H trapped at a vacancy of Si in Ni3Si in Pm-3m (H next to 3 Ni, including the vacancy's formation, H taken from H2 gas, removed Si referred to the pure element) was studied in PBEsol on rescaled r²SCAN geometries (remark: not checked against measurements), where its solution energy E_sol excluding zero-point energy equals 3.44 eV and its impurity solution energy after r2SCAN zero-point correction equals 3.51 eV.